First-principles data

crystal	space group	system	theory	largest N–ligand distance in the first coordination shell [angstrom]	(001) out-of-plane strain [%]
Lu2C2N4O	C2/c, No. 15	-1.5% biaxial strain in the (001) plane	HSE	1.226	0.979